First-principles data

Q: What does HSE06 on r²SCAN geometries give for an O atom (bonded to 2 In and 1 Ga; 3.92 Å from the defect) at an O vacancy (charge +2; the missing O was bonded to 1 In, 1 Ga and 1 Zn; nearest metals Ga at 2.1 Å, In at 2.5 Å, Zn at 2.5 Å, In at 3.3 Å and Ga at 3.4 Å) in low-density non-crystalline InGaZnO4 (mass density 4.75 g/cm³) (remark: such values missed their lab check; a learned potential made the glass)?
A: The ¹⁷O C_Q is 4.79 MHz.